Computed values

| compound | space group | method | theoretical least direct gap [eV] |
|---|---|---|---|
| tetragonal sodium orthosilicate (Na4SiO4) | P-42_1c | HSE | 5.10 |